Within rev-vdW-DF2//r²SCAN+rVV10, SiMe3(NHSiMe3) adsorbed on bare bixbyite In2O3(111) (coverage 0.56 per nm², reacted: split into Si2C5H16N (on O) and CH3 (on O), 1 Si-C bond opened) (remark: not checked against measurements; electrons probably enter the slab's conduction band, so it's sensitive to the cell and method; other products may be lower) is found to have an E_ads for reactive adsorption from the gas phase (negative if exothermic) of -2.42 eV.

NF3 on the Si(100)-(2×1):F surface, one F on every dimer atom (coverage 0.85 per nm², reacted: split into N (on Si) and 3 × F (on Si), 3 F-N bonds opened) was studied in ωB97M-V//r²SCAN+rVV10 (remark: not checked against measurements; other products may be lower), where its E_ads for reactive adsorption from the gas phase (negative if exothermic) equals -12.96 eV.